Simulation summary

1. cubic NiAl (nickel monoaluminide) in Pm3̄m, #221, Cᵢ, energetically preferred site, C with 2 Ni and 4 Al neighbors: r2SCAN shortest carbon-nickel distance 1.79 Å, shortest carbon-aluminum distance 2.04 Å, distance between the C atom and the closest Ni site of the perfect lattice 1.43 Å